DFT results

[r2SCAN meta-GGA] amorphous InGaZnO₄ quenched at 270 K/ps, Ga atom (bonded to 5 O; to 4 O without the defect; 3.84 Å from the defect) at an O vacancy holding one H (charge -1; as H on metal; the missing O was bonded to 1 In and 2 Ga; nearest metals Ga at 1.7 Å, Ga at 1.8 Å, In at 2.5 Å, Ga at 3.4 Å and Zn at 3.4 Å) (remark: not checked against measurements; a learned potential made the glass; metals trap two of the electrons, and in HSE06 such forms are almost never as stable as charge +1; includes a lasting rearrangement of the glass; without the cell's charged background, about 0.2 eV higher per unit of positive charge; with the core hole its sign may differ): initial-state chemical shift of the Ga 1s binding energy from its mean in the defect-free film = 0.15 eV, Ga 1s binding energy shift without final-state effects, relative to the same atom in the absence of the defect = -0.26 eV